Simulation summary

Calculations on Al-terminated D023-ZrAl3(110) covered by a NO adlayer (slab area 1.47 × 10⁻¹⁴ cm² per cell) with RPBE//rev-vdW-DF2 (remark: not checked against measurements; the surface itself rearranges) yield an average binding energy per adsorbate at 8.2 per nm², with negative meaning bound of -1.69 eV.

Calculations on AlF adlayer on the Rh(100) surface (slab area 1.16 × 10⁻¹⁴ cm² per cell) with RPBE//rev-vdW-DF2 (remark: not checked against measurements; lies above a mixture of thinner and denser layers in rev-vdW-DF2) yield an average binding energy per adsorbate at 5.2 per nm², with negative meaning bound of -3.35 eV.